Q: What does GGA-PBE give for tetragonal BaY3Pb2 [P4/nmm, tetragonal]?
A: The average volume per atom is 34.2 Å^3/atom.

Task: estimate the r²SCAN result for rhombohedral Ba2Rh3In [R-3m, rhombohedral].
Answer: signed distance to the hull of all other phases (positive above) 9 meV atom⁻¹ and density of states at the Fermi level 0.39 per eV per atom

Task: estimate the r²SCAN result for tetragonal Pd2CuAg5 [P4/mmm, tetragonal].
Answer: shear modulus G 35 GPa and modulus of elasticity in tension 95 GPa

Q: What does r²SCAN give for GaAs with Be impurities at 10^18.85 cm⁻³, grown at 1000 °C under conditions corresponding to 0.25 on a scale from anion-poor (0) to anion-rich (1)?
A: The log₁₀ of the hole density in cm⁻³ is 18.85, the log₁₀ of the solute saturation concentration in cm⁻³ is 20.44 and the chemical-potential supersaturation is -0.846 eV.